Calculated properties

MnCr6VTe12 [P312] by r²SCAN → formation energy -0.49 eV/atom
LiReO4 [P63mc] by HSE06 → theoretical band gap 5.98 eV
dirubidium tetraborate [P-1] by HSE06 → theoretical band gap 6.38 eV
CuSi2N3 [Cmc2_1] by r²SCAN → theoretical band gap 2.12 eV